Simulation summary

At the transition-state theory on rev-vdW-DF2//r2SCAN+rVV10 level, the reaction Ru(cymene)(chd) → Ru(chd)* + cymene* (Ru(cymene)(chd) = (1,3-cyclohexadiene)(p-cymene)ruthenium) at a full inhibitor layer of aniline (bound by aniline → C6H6N* + ½ H2; 4.5 per nm²) on TiN(100) (clean surface) (supercell area 1.78 nm², p<sub>gas</sub> = 10 Pa) (remark: not checked against measurements; a surface atom is drawn up, over an unknown barrier; from a constrained structure, not a true saddle; its electronic state is in doubt; the final products' energy is unknown; with estimated vibrations) shows a lg(r<sub>net</sub> / s⁻¹) per site, competing pathways excluded, T = 150 °C of -68.2, a lg(r<sub>net</sub> / s⁻¹) per site, competing pathways excluded, T = 250 °C of -55.6 and a lg(r<sub>net</sub> / s⁻¹) per site, competing pathways excluded, T = 350 °C of -47.1.
At the HSE06-D3(BJ)//r2SCAN+rVV10 level, the reaction [C4H9S]* + InMe3 → Me* + [C4H9S]InMe2 (InMe3 = trimethylindium) at a full inhibitor layer of butanethiol (bound by BuSH + OH* → C4H9S* + H2O; 3.3 per nm²), less one molecule per cell, on a-HfO<sub>2</sub> with an OH site density of 6.7 sites/nm² (cell footprint 1.19 nm²) (remark: not checked against measurements; one patch of a glass that a learned potential made) shows a net reaction energy with reactants and products at infinite separation of 1.96 eV.
At the transition-state theory on rev-vdW-DF2//r2SCAN+rVV10 level, MoCl5 adsorbed on a full inhibitor layer of butanal (bound by butanal → C4H7O* + ½ H2; 5.4 per nm²), less one molecule per cell, on pristine Pt(111) (cell footprint 1.67 nm²) (remark: not checked against measurements; it binds more strongly between the inhibitors; rates may be too high at low temperature; the adsorbed precursor is ionized, so this holds only at about one per cell; the reference layer relaxed to a lower form; with estimated vibrations) shows an Arrhenius parameter E<sub>a</sub> of molecular desorption at 400 °C of 0.63 eV, a log10(k<sub>des</sub>/s⁻¹) for molecular desorption at 250 °C of 10.7, a log10(k<sub>des</sub>/s⁻¹) for molecular desorption at 400 °C of 12.1 and a log10(k<sub>des</sub>/s⁻¹) for molecular desorption at 550 °C of 13.0.
According to r2SCAN+rVV10, the reaction Ru(tmm)(CO)3 → Ru(tmm)(CO)2* + CO (Ru(tmm)(CO)3 = tricarbonyl(trimethylenemethane)ruthenium) at a full inhibitor layer of (dimethylamino)trimethylsilane (bound by SiMe3(NMe2) + H* → SiC3H9* + C2H7N; 2.5 per nm²) on α-cristobalite SiO<sub>2</sub>(101) slab terminated by single silanols at a coverage of 4.9 nm⁻² (cell footprint 1.63 nm²) (remark: not checked against measurements) has an energy of the transition state with respect to the separated reactants of 2.06 eV, a reaction barrier from the adsorbed state of 2.53 eV, a change in transition-state energy due to the inhibitor (inhibited − uninhibited, most favorable site on each) of 0.95 eV, an energy change of reaction from isolated reactants to adsorbed products of 1.69 eV and a net reaction energy with reactants and products at infinite separation of 1.75 eV.
At the transition-state theory on r2SCAN+rVV10 level, the reaction [C6H8]H* + RuO4 → [C6H8]ORuO2(OH)* at a full inhibitor layer of 1-hexyne (bound by BuCCH → C6H9* + ½ H2; 6.3 per nm²) on bare Ru(0001) (1.57 nm² cell, gas at 10 Pa) (remark: not checked against measurements; an unconfirmed saddle; with estimated vibrations) shows a log k<sub>b</sub> (base 10, backward reaction, s⁻¹) at 250 °C of -6.4 and a log10 of the reactive uptake coefficient at 250 °C of -9.2.
At the HSE06-D3(BJ)//r2SCAN+rVV10 level, the reaction Si-H* + MoO2Cl2 → Si-(MoO2Cl2·H)* on Si(100)-(2×1), with one NH2 and one H on each dimer, and every NH2 on the same side of the row (1.18 nm² cell) (remark: not checked against measurements) shows an energy change of reaction from isolated reactants to adsorbed products of -1.58 eV.
At the transition-state theory on r2SCAN+rVV10 level, (2,4-dimethylpentadienyl)(ethylcyclopentadienyl)ruthenium adsorbed on bare Mo(110) (1.12 nm² cell, gas at 10 Pa) (remark: crowded by its periodic images; the adsorbed molecule has a nearly broken bond) shows a log10(equilibrium coverage) of the molecularly adsorbed species at 250 °C, as a fraction of sites and with reactions neglected of 0.0.
According to transition-state theory on HSE06-D3(BJ)//r2SCAN+rVV10 (no better than guessing on published processes), the initial uptake of bis(cyclopentadienyl)nickel with no inhibitor on H-passivated Si(100)-2×1 surface (one H per dimer atom) relative to amorphous SiO<sub>2</sub> with 4.1 OH groups per nm² (10 Pa precursor partial pressure) (remark: r2SCAN+rVV10 missed its lab check on sticking probabilities; first steps on ideal surfaces, not a film's selectivity; one patch of a glass that a learned potential made; the slab has a lower form; this approach missed its lab check on selectivity) has a log₁₀[r<sub>uptake</sub>(H-terminated Si)/r<sub>uptake</sub>(SiO<sub>2</sub>)] at 150 °C of -7.9, a log₁₀[r<sub>uptake</sub>(H-terminated Si)/r<sub>uptake</sub>(SiO<sub>2</sub>)] at 250 °C of -6.5 and a log₁₀[r<sub>uptake</sub>(H-terminated Si)/r<sub>uptake</sub>(SiO<sub>2</sub>)] at 350 °C of -5.6.